First-principles data

Co5Fe3 (Im-3m, no. 229) was studied in r²SCAN, where its spectral reflectance R(λ) at 450 nm equals 51 %, its spectral reflectance R(λ) at 550 nm equals 51 %, its spectral reflectance R(λ) at 633 nm equals 51 % and its spectral reflectance R(λ) at 650 nm equals 51 %. Within HSE, LaAgI4 (C2/m) is found to have a calculated minimum direct energy gap of 2.53 eV, a calculated band gap in the presence of spin-orbit coupling of 2.44 eV and a calculated minimum direct band gap with spin-orbit coupling of 2.45 eV. ErCd3 (Cmcm) was studied in r²SCAN, where its volume-normalized absorption cross section of a small nanosphere in water (400–700 nm) equals 19 μm²/μm³ and its volume-normalized absorption cross section of a small nanosphere in water (700–1350 nm) equals 5.1 μm²/μm³. Rh2Mg2Sc (Cmmm, no. 65) was studied in r²SCAN, where its real part of the dielectric function at 633 nm equals -8.0 and its imaginary permittivity ε″ at 633 nm equals 12. Au5Cu5Ca2 (Pmmm, no. 47) was studied in r²SCAN, where its Cu–Cu nearest-neighbor distance equals 2.58 angstrom, its nearest-neighbour bond length d(Cu–Au) equals 2.63 angstrom and its nearest-neighbour bond length d(Ca–Au) equals 2.96 angstrom. Within r²SCAN, Pd2Y4O (P21/m, no. 11) is found to have a volume-normalized absorption cross section of a small nanosphere in water (400–700 nm) of 28 μm²/μm³ and a volume-normalized absorption cross section of a small nanosphere in water (700–1350 nm) of 7.7 μm²/μm³. Sr2DyBiO6 (R-3) was studied in r²SCAN, where its electron effective mass equals 0.61 m₀. Bi2Y4S9 (P-3c1, no. 165) was studied in r2SCAN+rVV10 shifted to the HSE06 gap, where its refractive index at 589 nm (E ⊥ c) equals 2.96 and its index of refraction along c at a wavelength of 589 nm equals 2.91. Within r²SCAN, C14 Laves phase Tc2Er is found to have an elastic tensor component C11 of 205 GPa, an elastic tensor component C12 of 193 GPa, an elastic tensor component C13 of 150 GPa, an elastic tensor component C33 of 249 GPa and an elastic tensor component C44 of 9.6 GPa. U3Rb2Po6 (C2/m, no. 12) was studied in r2SCAN+rVV10, where its mean Rb Bader volume equals 31.2 Å3, its mean U Bader volume equals 25.1 Å3 and its mean Po Bader volume equals 53.7 Å3. Zn5Rh6V (Cmmm, no. 65) was studied in r²SCAN, where its spectral reflectance R(λ) at 450 nm equals 59 %, its spectral reflectance R(λ) at 550 nm equals 60 %, its spectral reflectance R(λ) at 633 nm equals 60 % and its spectral reflectance R(λ) at 650 nm equals 60 %. Within r2SCAN+U, BaZnCoF6 (C2/c) is found to have a net spin moment of 0.33 μ_B/atom.